Task: estimate the DD-RSH-CAM result for a substitutional Zn impurity at the Ti site in rutile (titanium(IV) oxide).
Answer: nearest-neighbor Zn-O distance (charge state 0) 1.97 Å and zinc displacement from the lattice site in the 0 charge state 0.22 Å

Task: estimate the rev-vdW-DF2 result for the reaction Rh(EtCp)(cod)* → Rh(cod)* + (EtCp)* on Rh(211) precovered with 1.1 (EtCp) per nm² (1.78 nm² cell, cod: 1,5-cyclooctadiene) (remark: this method missed its lab check on clean surfaces' barriers; the clean surface was searched harder than the layer).
Answer: coverage-induced shift of the transition-state energy from its clean-surface value, both relative to the gas phase 0.34 eV

Task: estimate the HSE result for diffusion of the pair of substitutional As and a vacancy on Si sites along the Σ9 (221)[1-10] symmetric tilt grain boundary in diamond-cubic Si (charge 0) (remark: not checked against measurements).
Answer: migration energy along [11-4] 1.57 eV

Task: estimate the r2SCAN+rVV10 result for the reaction N-AlEt2* + N2H4 → N-AlEt(NHNH2)* + C2H6 (co-reactant's ligand exchange; following N-H* + AlEt3 → N-AlEt2* + C2H6; the grafted Al is bonded to one N and two NH2 of the surface) on β-Si3N4(0001) with 6.0 NH2 and 6.0 NH per nm² (1.50 nm² cell).
Answer: length of the new aluminum–nitrogen bond in the reaction product 1.87 Å

Q: What does r²SCAN give for a Zn atom (bonded to 4 O; 2.51 Å from the defect) at an O vacancy with one H 2.8 Å away (charge -1; as H on metal; the missing O was bonded to 4 In; the metals nearest to the vacant site are In at 1.7 Å, In at 2.0 Å, In at 2.2 Å, In at 2.4 Å and Ga at 3.4 Å) in amorphous phase of In-Ga-Zn-O with 3:2:1 cation stoichiometry (remark: not checked against measurements; a learned potential made the glass; it may ionize in a larger cell; metals trap two of the electrons, and in HSE06 such forms are almost never as stable as charge +1; without the cell's charged background, about 0.2 eV higher per unit of positive charge; with the core hole its sign may differ)?
A: The ΔEB(Zn 1s, initial state) with respect to the pristine-film Zn average is 0.15 eV and the initial-state Zn 1s core-level binding energy shift relative to the same atom in the defect-free structure is -0.20 eV.

Task: estimate the rev-vdW-DF2 result for the reaction Mo((CH3)3CN)2(N(CH3)2)2* + H* → Mo((CH3)3CN)2(N(CH3)2)* + HN(CH3)2* on Si-terminated Mo5Si3(110) (remark: the saddle is only one stage's, and another may be higher; DFT didn't follow the whole path).
Answer: Mo-N bond length in the transition state (breaking bond) 2.10 Å, dTS(N-H), forming bond 1.51 Å, ν_imag of the transition state (magnitude, slab frozen) 1150 cm⁻¹, total net Bader charge of the adsorbed species in the TS geometry -0.18 e and E_ZPE(TS) − E_ZPE(IS) -0.07 eV

Q: What does rev-vdW-DF2 give for adsorbed OH on a molybdenum (321) surface already covered with 1.2 ethylbenzene molecules per square nanometer (1.67 nm² cell, PhEt: ethylbenzene) (remark: this method missed its lab check on clean surfaces; the clean surface's cell may differ in width)?
A: The change in E_ads with respect to the pristine surface (positive = less strongly bound) is 0.03 eV.

Task: estimate the r²SCAN result for Si on the Hf site neighboring a substitutional P impurity at the Si site in hafnon (hafnium(IV) silicate) (in the q = +1 charge state) (remark: such values missed their lab check).
Answer: initial-state EB(defective) − EB(pristine) for O 1s, averaged over 2 atoms 1.6 Å from the defect center 0.43 eV, initial-state O 1s core-level binding energy shift relative to the pristine crystal for an atom 1.9 Å from the defect center 0.95 eV, initial-state O 1s core-level binding energy shift relative to the pristine crystal for an atom 2.3 Å from the defect center -0.30 eV, initial-state EB(defective) − EB(pristine) for O 1s, averaged over 2 atoms 2.4 Å from the defect center 0.96 eV, initial-state O 1s core-level binding energy shift relative to the pristine crystal for an atom 3.0 Å from the defect center 0.91 eV and initial-state O 1s core-level binding energy shift relative to the pristine crystal for an atom 3.1 Å from the defect center 0.92 eV

Task: estimate the r²SCAN result for an O atom (bonded to 1 In and 2 Ga; to 1 In and 1 Ga without the defect; 3.47 Å from the defect) at interstitial H (charge -1; as H on metal; nearest metals Ga at 1.7 Å, Ga at 1.8 Å, Ga at 2.7 Å, Ga at 3.2 Å and Ga at 3.2 Å) in amorphous In-Ga oxide (In:Ga = 1:5) (remark: such values missed their lab check; a learned potential made the glass; usually not the lowest form at this charge).
Answer: ¹⁷O quadrupolar coupling constant C_Q 5.61 MHz and quadrupolar asymmetry parameter ηQ 0.38

Task: estimate the rev-vdW-DF2 result for AlCl3(ads) → AlCl2(ads) + Cl(ads) on Al3Ti(110) (Al termination, Ti precoverage 17.9 nm⁻²) (A = 1.4 nm²) (remark: this method missed its lab check on clean surfaces' barriers; the surface itself rearranges; the program warned about an electronic state).
Answer: transition-state level on the energy profile, with the gas-phase reactant as zero -3.30 eV and coverage-induced shift of the transition-state energy from its clean-surface value, both relative to the gas phase -1.48 eV

Q: What does r2SCAN on an unrelaxed geometry taken from a crystal give for gaseous Fe(C16H23Si)2 (C16H23Si has SMILES CC(C)(C)c1c[c-]([Si](C)(C)C)c2ccccc12) (from the solid, SG P21/c, 4 formula units in the primitive cell, crystallographic disorder modelled as ordered)?
A: The energy of S = 1 above S = 0 is 73 kJ/mol and the energy of S = 2 above S = 0 is 132 kJ/mol.

Task: estimate the r²SCAN result for a Ga atom (bonded to 4 O; 3.33 Å from the defect) at an O vacancy holding two H (charge +2; as one H on metal and a hydroxyl; the missing O was bonded to 2 In and 1 Ga; nearest metals Ga at 1.9 Å, In at 2.3 Å, In at 2.4 Å, In at 3.4 Å and Ga at 3.5 Å) in non-crystalline In-Ga oxide of metal composition In:Ga = 1:2 (remark: such values missed their lab check; a learned potential made the glass; includes a lasting rearrangement of the glass).
Answer: ⁷¹Ga quadrupolar coupling constant C_Q 3.1 MHz and quadrupolar asymmetry parameter ηQ 0.77

Task: estimate the HSE result for a substitutional Ga impurity at the Mg site neighboring a substitutional Al impurity at the Mg site in rock-salt magnesium monoxide (ground-state structure at each charge state q) (remark: not checked against measurements).
Answer: hydrostatic strain-induced shift in formation energy for charge state q = 0 at ΔV/V = -1.5% 157 meV, hydrostatic strain-induced shift in formation energy for charge state q = 0 at ΔV/V = +1.5% -153 meV, formation energy shift for q = 0 under -2% in-plane biaxial strain on (001), energetically preferred orientation 258 meV, formation energy shift for q = 0 under +2% in-plane biaxial strain on (001), energetically preferred orientation -292 meV, ΔE_form (-1% strain, uniaxial stress ∥ [110], q = 0, most stable orientation) 37 meV and ΔE_form (+1% strain, uniaxial stress ∥ [110], q = 0, most stable orientation) -100 meV

Q: What does PBE0-D3(BJ)/SMD//B3LYP-D4 give for aqueous In-As scission with HF as the etching species (In(OH)2(H2O)-AsH2 cluster for InAs) (2 additional explicit H₂O, etchant at 1 mol L⁻¹, path starting with binding of the new group at the metal center) (remark: this method missed its lab check; includes the metal's uptake of water; the metal may hold too few waters)?
A: The free energy of the product complex with respect to the isolated reactants at 25 °C is 38.7 kJ/mol.

Q: What does ωB97X-D3(BJ) give for the encounter complex of RhF6 and CH3CH(CH3)OH in the gas-phase protolysis yielding Rh(CH3CH(CH3)O)F5 and HF (spin quartet)?
A: The scissile Rh–F bond distance is 2.02 Å, the Mayer bond order of the reaction's scissile Rh–F bond is 0.41, the scissile H–O bond distance is 1.22 Å, the Mayer bond order of the reaction's scissile H–O bond is 0.50, the Rh-O bond distance (bond that forms during the reaction) is 3.70 Å and the Rh–O Mayer BO (bond made in the reaction) is 0.00.

Q: What does RPBE//r2SCAN+rVV10 give for the etch step (*O)Si(CH3)3 + HF(g) + HF(g) → (*O)SiF(CH3)2 + CH4(g) + HF(g) (HF replacing CH3, with a second HF as the proton's relay) on α-cristobalite SiO2(101) with surface densities of 2.4 × 10^14 cm⁻² OSiMe3 and 2.4 × 10^14 cm⁻² OH (cell area 1.63 nm²) (remark: not checked against measurements; a better way to the gas may need less)?
A: The combined desorption energy of the two gas-phase products is -0.19 eV.

Task: estimate the TASK on r2SCAN geometries result for sulfur-doped GaP (F-43m) with a dopant concentration of 7.7×10²⁰ atoms/cm³ (3.12% of the phosphorus replaced) (without spin-orbit coupling, periodic arrangement of neutral dopant atoms, undoped bulk r2SCAN cell dimensions) (remark: the same calculation in HSE06 missed its lab check).
Answer: rigid-band conductivity effective mass of the pure host at the same free-electron density 0.402 m₀ and unscreened free-carrier plasma energy from rigid filling of the undoped host's conduction bands to the same electron concentration 1.63 eV

Task: estimate the DD-PBE0 on HSE06 geometries result for a vacancy on the In sublattice neighboring a substitutional Si impurity at the In site in zinc-blende indium monophosphide [F-43m] (charge -1, spin 1/2, about C1 symmetry, nucleus: In with 4 P at 2.54 to 2.57 Å, 2.55 Å from the atom with the most spin).
Answer: spin density integrated over the atom's Voronoi cell 0.006 electrons

Task: estimate the binary-encounter-Bethe (BEB) theory on G0W0 levels//ωB97X-D3(BJ) result for gaseous C2H (name: ethynyl radical) (remark: this method missed its lab check).
Answer: σ_max (total electron-impact ionization) 4.13 Å²

Q: What does harmonic free energies on r2SCAN+rVV10//rev-vdW-DF2 give for an adlayer of atomic N on Ir(100) (1.19 nm² cell) (remark: rough, and ignores reactions)?
A: The coverage in equilibrium with 10 Pa of N2 at 200 °C is 0.0 per nm², the coverage in equilibrium with 10 Pa of N2 at 300 °C is 0.0 per nm² and the coverage in equilibrium with 10 Pa of N2 at 400 °C is 0.0 per nm².

Q: What does PBEsol on HSE06 geometries give for Ga on the P site in cubic gallium monophosphide (charge 0, spin 1, about C3v symmetry, nucleus: P with 4 Ga at 2.36 Å, 7.72 Å from the atom with the most spin, mean of 6 alike) (remark: the ground state is unsure; the isotropic part lacks core polarization; in a test radical the isotropic part was over 25% off the all-electron value)?
A: The A_iso(³¹P) is 8.61 MHz and the ³¹P dipolar HFC A_dip (A∥ = A_iso + 2A_dip) is 4.23 MHz.

Task: estimate the rev-vdW-DF2 result for SiH2Cl2 adsorbed on Si-terminated C54-TiSi2(111) precovered with 15.4 F per nm² (1.36 nm² cell) (remark: the surface itself rearranges; the layer rearranges into a lower form than its reference; may include a further rebuilding of the surface).
Answer: intra-adsorbate Cl–Si bond length 2.06 Å and intra-adsorbate Si–H bond length 1.48 Å

Task: estimate the r²SCAN result for a substitutional N impurity at the O site in hexagonal lanthanum(III) oxide (total spin moment of 0 μB in the +5 charge state and 1 μB in the +4 charge state) (remark: an unsure charge correction; such barriers missed their lab check, and real ones can be far lower).
Answer: Marcus electron-capture barrier, q = +5 1.55 eV

Task: estimate the r²SCAN result for an O atom (bonded to 2 In and 2 Ga; 2.54 Å from the defect) at an O vacancy with one H 4.3 Å away (charge -1; as H on metal; the missing O was bonded to 1 In and 2 Ga; the metals nearest to the vacant site are Ga at 1.6 Å, Ga at 1.7 Å, In at 1.8 Å, Ga at 2.7 Å and Ga at 4.2 Å) in non-crystalline In-Ga oxide of metal composition In:Ga = 1:1 (remark: not checked against measurements; a learned potential made the glass; metals trap two of the electrons, and in HSE06 such forms are almost never as stable as charge +1; without the cell's charged background, about 0.2 eV higher per unit of positive charge; with the core hole its sign may differ).
Answer: ΔEB(O 1s, initial state) with respect to the pristine-film O average 0.43 eV and initial-state O 1s core-level binding energy shift relative to the same atom in the defect-free structure 0.26 eV